Calculated properties

Calculations on an O vacancy with added NH near the interface of amorphous La2O3 on amorphous SiO2 (1.8 Å into the amorphous La2O3 from interface 1) with DFT-r2SCAN (remark: one site in one model; shallow levels aren't counted; the passivant doesn't stay bonded at the defect; includes a wider rearrangement of the stack; a more oxidized form may be more stable; its depth differs with its charge) yield a lowest-formation-energy charge state with the Fermi level at the valence band edge of amorphous La2O3 of 6 e and a stable defect charge for the Fermi level at the bottom of the conduction band of amorphous La2O3 of -2 e.